| crystal | symmetry | case | theory | wavenumber of the lowest-lying optical phonon at the Brillouin zone centre (negative if imaginary) [cm^-1] |
|---|---|---|---|---|
| BeZn3S4 | I-42m, no. 121 | - | hybrid DFT (HSE06) | 104.9 |
| MoRu3 | P63/mmc | on the lattice of MoCo3 | DFT (r2SCAN) | 184.6 |
| Mg2Si | Fm-3m | - | DFT (LDA) | 264.4 |
| Al2PAsO8 | Cmmm, no. 65 | applied [001]–[100] shear of +3.6% | DFT (r2SCAN) | 190.2 |
| α-WP2 | - | - | PET-OMat-S (machine-learned potential) | 126.7 |
| Ga3B4P7 | I-4m2, no. 119 | -1% (100) biaxial strain | DFT-PBEsol | 80.28 |
| Ge4SSeTe2 | R3m, no. 160 | - | DFT (r2SCAN) | 40.99 |
| In3Al2N2P3 | R3m, no. 160 | uniaxial strain ∥ [1-100]: -1.2% | DFT (r2SCAN) | 42.57 |